Calculated properties

YB2C2 (P4/mbm, #127), spin-orbit: if heavy by isotropic Eliashberg theory in r2SCAN => Tc from the isotropic Eliashberg equations using r2SCAN with any SOC correction applied 2.6 K
RuNb2B2 (P4/mnc, #128) by HSE06 => V/N 11.7 Å³/atom